DFT results

We ran PBEsol+U on a hole polaron in corundum In<sub>2</sub>O<sub>3</sub> strained by +1% and −3% and found that its polaron binding energy is 0.913 eV, its hopping barrier is 0.425 eV and its optical depth of the localised level is 2.25 eV. We ran HSE with exact exchange tuned to Koopmans' condition for each design on a hole in MgO under strains of +0.5% and 0% and found that its polaron binding energy is 0.358 eV, its hopping barrier is 0.0932 eV, its optical depth of the localised level is 1.75 eV and its residual energy E<sub>res</sub> once the hole has left is 0.000 eV. We ran PBEsol+U on a hole in corundum Ga2O3 at strains of +1.2% and 0% and found that its polaron binding energy is 1.12 eV, its hopping barrier is 0.523 eV and its optical depth of the localised level is 2.90 eV.